First-principles data

Compound  Symmetry  Functional  Remark  Result
WBi2O6  Aea2, #41  HSE06 with spin-orbit coupling  -  calculated energy band gap 3.22 eV
high-temperature clinoenstatite (MgSiO3)  C2/c, #15  HSE06, without spin-orbit coupling  -  calculated photodiode band gap 6.58 eV
Al2Sc6C  Fm-3m, #225  isotropic Eliashberg theory in r2SCAN  -  isotropic Eliashberg T_c 0.0 K
Dy4CaRaO8  Pmc2_1, #26  DD-r2SCANH  4f levels left out  energy by which the lowest direct gap exceeds the band gap with the DD-r2SCANH functional 0.00 eV